First-principles data

DFT (r2SCAN) predicts that N on O's site next to a vacancy of O in alpha-Al2O3 (R-3c) (net spin 1 μB at charge +2 and 0 μB at charge +1, in a metastable form at charge +2) (remark: this method missed its lab check) has a transition level ε(+2/+1) measured from the VBM of 0.97 eV and a transition level ε(+2/+1) measured down from the CBM of 6.18 eV. PBEsol on r2SCAN geometries gives Ru migration by the interstitial mechanism in TaN (P-62m) (remark: not checked against measurements) a migration energy along [001] of 2.07 eV and a barrier to long-range 3D migration of 2.68 eV. collision-limit rate theory on CCSD(T)//ωB97X-D3(BJ) gives the ligand redistribution Ta(CH3)Cl4(g) + Al(CH3)3(g) → Ta(CH3)2Cl3(g) + Al(CH3)2Cl(g) (remark: not checked against measurements; no saddle was found, and the real rate may be far lower) a log10 of the upper-bound bimolecular rate constant in cm³/(molecule·s) at 100 °C (high-pressure limit) of -9.5, a log10 of the upper-bound bimolecular rate constant in cm³/(molecule·s) at 200 °C (high-pressure limit) of -9.5, a log10 of the upper-bound bimolecular rate constant in cm³/(molecule·s) at 300 °C (high-pressure limit) of -9.4 and a log10 of the upper-bound bimolecular rate constant in cm³/(molecule·s) at 400 °C (high-pressure limit) of -9.4. TASK gives near-interfacial V_O defect with one S atom added, a-HfO2 on a-InGa3Zn2O8 (0.2 Å from interface 1 on the amorphous HfO2 side) (remark: one site in one model; a metastable level in HSE06; the glass itself may hold the carrier; the passivant doesn't stay bonded at the defect; includes a wider rearrangement of the stack; an unsure charge correction; the same calculation in HSE06 missed its lab check) an Et − Ev (+6/+5), a-InGa3Zn2O8 of 2.05 eV. DD-PBE0 on HSE06 geometries predicts that a Tc_Ti center in rutile (TiO2) (q = +2, S = 1/2, approximately C2 symmetry) has a spin population summed over all O atoms of 0.17 electrons, a spin population summed over all Tc atoms of 0.77 electrons and a spin population summed over all Ti atoms of 0.07 electrons. HSE06-D3(BJ)//r2SCAN+rVV10 gives the reaction Sn(en)* + 4 F* → Sn vacancy + SnF4(en)(g) (en = ethylenediamine) at a top Sn atom (originally bonded to 6 F) on SnF4 (001) surface (lateral cell area of 1.65 nm²) (remark: not checked against measurements) a desorption energy (E_des) of the etch product of 4.15 eV. r2SCAN+rVV10 predicts that an O atom (in C13H17HfO; bonded to C and Hf) of reacted Hf(MeCp)2Me(OMe) (split into C13H17HfO (on O) and CH3 (on Cu)) on clean Cu2O(111) slab (surface coverage 0.81 nm⁻²) (remark: another termination may be more stable; the surface is metastable, as it has a lower form; includes a rearrangement of the slab; other products may be lower) has a bonded O–C distance of 1.40 Å, a bonded O–Hf distance of 1.94 Å and a height along the surface normal, measured from the adsorbate-free slab's topmost heavy atom of 1.9 Å. DFT (r2SCAN) predicts that one impact of a neutral 50 eV Xe atom on pristine Si(100) in the p(2×2) asymmetric-dimer structure (impacting along the normal, in-plane distances 1.79 Å from the uppermost Si and 0.84 Å from an Si 1.4 Å below the top, at 0 K, when the force on the projectile peaks) (remark: not checked against measurements; one trajectory, not a mean) has a potential energy U, with U = 0 for the slab at rest and the projectile infinitely far away of 10.98 eV. RPBE at r2SCAN's lattice predicts that B on Si's site next to O on C's site in 4H-SiC (P63mc) (4H polytype, charge +1, Cs symmetry, local vibrational mode: the 2nd highest of 2, mostly of atoms other than the defect's B and O, in a phonon gap) (remark: its lab check passed, but had no case like this) has a harmonic vibrational frequency of 696 cm-1. optB88-vdW//rev-vdW-DF2 predicts that CH3CH2OH* → CH3CHOH* + H* on Ru(0001) precovered with 11.8 F/nm² (simulation cell of 1.02 nm² in the surface plane) (remark: the same calculation in rev-vdW-DF2 missed its lab check on clean surfaces' barriers; any barrier to entering the layer is left out) has a transition-state energy relative to the gas-phase reactant of 0.27 eV. HSE06 ΔSCF on r2SCAN geometries predicts that an O atom (neighbours Ga at 1.83 Å (which has 4 O), Ga at 1.84 Å (4 O), In at 2.18 Å (2 O); 3.45 Å from the defect) at an O vacancy holding one H (charge -1; as H on metal; the missing O was bonded to 2 In and 1 Ga; nearest metals Ga at 1.6 Å, In at 2.4 Å, In at 2.5 Å, Ga at 3.2 Å and Ga at 3.4 Å) in amorphous In-Ga oxide (In:Ga = 1:2) (remark: not checked against measurements; a learned potential made the glass; metals trap two of the electrons, and in HSE06 such forms are almost never as stable as charge +1; includes a lasting rearrangement of the glass; without the cell's charged background, about 0.2 eV higher per unit of positive charge) has a XPS chemical shift ΔEb of the O 1s level relative to its mean in the defect-free film of 0.26 eV. HSE06 on r2SCAN+rVV10 geometries gives polar orthorhombic HfO2 (space group 29) with cation-site Y at 6.25% and compensating O vacancies on 1.56% of the O sublattice (in-plane lattice fixed to the polar phase's (001) plane at +1% biaxial strain, most stable orientation of this phase, one Hf30Y2O63 special quasirandom structure) (remark: not checked against measurements) a highest occupied level relative to that of the polar Pca2_1 film, aligned at the anions of -0.01 eV and a conduction band minimum relative to that of the polar Pca21 film (aligned at the anions) of 0.02 eV. DFT (r2SCAN) predicts that the (Va_O + C_O) complex in monoclinic Ga2O3 (at O sites with 3 Ga neighbors (average 1.91 Å) and 4 Ga neighbors (average 2.01 Å), spin moment 1 μB in the +1 charge state and 0 μB in the 0 charge state, with the +1 charge state in a metastable structure) (remark: one charge is never the lowest (negative U); this method missed its lab check) has a transition level ε(+1/0) measured from the VBM of 1.61 eV and a transition level ε(+1/0) measured down from the CBM of 1.41 eV. DFT (r2SCAN) predicts that an O atom (neighbours Zn at 1.95 Å (which has 3 O), Zn at 1.97 Å (4 O), Zn at 2.05 Å (4 O), Zn at 2.10 Å (4 O); 2.95 Å from the defect) at an O vacancy holding one H (charge +1; as H on metal; the missing O was bonded to 2 Ga and 1 Zn; nearest metals Ga at 1.9 Å, Ga at 2.0 Å, Zn at 2.6 Å, Zn at 3.0 Å and Zn at 3.4 Å) in amorphous Ga-Zn oxide (Ga:Zn = 1:5) (remark: such values missed their lab check; a learned potential made the glass) has a ¹⁷O quadrupole coupling constant (C_Q) of -2.96 MHz and an asymmetry parameter of the nuclear quadrupole interaction of 0.76. HSE06 (partly with r2SCAN force constants) + T-matrix predicts that a Fe_Al center in AlN (q = +1, 4 unpaired spins) (remark: not checked against measurements; the defect's scattering is probably a little low; a charged defect's resonance can depend on the cell's size; leaves out scattering by the defect's spin or reorientation) has a minimum resonant phonon-scattering frequency, sharp or broad, from the phase shifts δ(ω) of 6.3 THz. r2SCAN molecular dynamics gives one impact of a neutral 50 eV Ar atom on Cl-covered monoclinic HfO2(-111) with 2.3 terminal (on-top) and 6.9 bridging Cl per nm² (incident along the normal, aimed at a point 0.1 Å from the highest Hf atom, on a line that passes 0.10 Å from Hf at the top and 1.27 Å from O 1.5 Å below the top, slab at 0 K, depths below the host's highest atom, negative above it) (remark: one trajectory, not a mean) a slab kinetic energy at 26 fs of 8.94 eV, a slab kinetic energy at 33.8 fs of 25.82 eV, a slab kinetic energy at 40.7 fs of 24.54 eV, a slab kinetic energy at 47.4 fs of 22.21 eV, a slab kinetic energy at 60.6 fs of 20.11 eV and a slab kinetic energy at 67.1 fs of 17.03 eV.